DFT results

hybrid DFT (HSE06) gives the (100) tetragonal CaPtGeSi2 surface (I4mm) (12.8 Å film) a mean density of states in a window of roughly ±0.2 eV centred on EF of 0.278 states/eV per atom.
DFT-PBEsol predicts that the (001) surface of Mg5Rh6Cu (Immm) (6.5 Å film) has a mean density of states in a window of roughly ±0.2 eV centred on EF of 1.367 states/eV per atom.
hybrid DFT (HSE06) predicts that the (10-10) trigonal Hf2ZrC2N surface (P-3m1) (5.6 Å film) has a mean density of states in a window of roughly ±0.2 eV centred on EF of 0.373 states/eV per atom.
mBEEF predicts that the (110) tetragonal intermetallic ScPdAg surface (I4mm) (9.7 Å film) (remark: doubtful) has a mean density of states in a window of roughly ±0.2 eV centred on EF of 0.531 states/eV per atom.